Calculated properties

Formula & Symmetry & System & Functional & Remark & Result \\
\hline
Y$_{5}$Mo$_{2}$S$_{12}$ & C2/m, No. 12 & - & DFT-r2SCAN & - & mean distance from Mo to its 6 nearest neighbours 2.421 Å \\
MgPb$_{4}$S$_{2}$Se$_{3}$ & Cm, No. 8 & substitutional In impurity at the Pb site (site 4 of 4), 1 of 12 replaced & DFT-HSE06 & - & substitution energy 0.73 eV \\
In5GaAl2As8 & Amm2 & - & r²SCAN+rVV10 & - & formation energy -0.42 eV per atom \\
CaRhSb$_{2}$ & P4/nmm, No. 129 & (100) face, film thickness 8.6 Å & DFT-r2SCAN & - & work function 3.95 eV \\
Nb$_{3}$B$_{2}$ & P4/mbm, No. 127 & substitutional Sc impurity at the Nb site (6-fold site), 1 of 18 replaced & DFT-HSE06 & - & density of states within about 0.4 eV of the Fermi level 0.283 states/eV per atom \\
Mg$_{2}$ScSbO$_{6}$ & R3, No. 146 & - & r²SCAN+rVV10 & - & calculated widest gap near the Fermi level 4.644 eV; calculated gap between filled and empty levels 4.644 eV \\
ZrHf$_{2}$S & Cmcm, No. 63 & - & DFT-r2SCAN & - & elastic Debye temperature 305.6 K \\
SrAg$_{2}$S$_{2}$ & I4$_{1}$/amd, No. 141 & neutral Ag monovacancy, 30-atom supercell & DFT-r2SCAN & - & largest shift of a host atom 1.068 Å \\
TiTa & P4/mmm, No. 123 & neutral Ti-on-Ta antisite defect (8-fold site), 32-atom supercell, Ti-rich conditions & r²SCAN+SOC & - & formation energy 0.26 eV \\
ZrPdAg & I4mm & (110) surface, 12.3 Å film & r²SCAN+SOC & doubtful: it includes the strain energy of another functional's geometry & surface energy 1.49 J/m² \\
Zr2S3 & P-31c & neutral Zr vacancy (site 3 of 3), 40-atom cell & DFT-r2SCAN & - & mean outward shift of the defect site's first shell of neighbours 0.034 Å; largest shift of a host atom 0.222 Å \\
Mo$_{2}$N$_{3}$ & Cm, No. 8 & neutral native N interstitial, 30-atom supercell & DFT-PBEsol & - & calculated gap between filled and empty levels 0.000 eV \\